Calculated properties

r²SCAN ΔSCF on r²SCAN+rVV10 geometries predicts that a surface Ru atom (bonded to 6 Al and 4 Ru, and to S of the adsorbate; 0.1 Å above the adsorbate-free surface's top heavy atom; one of 2 alike) beside intact adsorbed SO2 on clean (110)-oriented RuAl surface (surface coverage 1.00 nm⁻²) (remark: its lab check passed, but had no case like this) has an E<sub>B</sub>(Ru 3d5/2) − E<sub>B</sub>(substrate Ru 3d5/2) of 0.19 eV, an initial-state term of ΔE<sub>B</sub>(Ru 3d5/2) relative to the substrate line of 0.21 eV and a final-state contribution to the Ru 3d5/2 core-level shift relative to the substrate peak of -0.02 eV.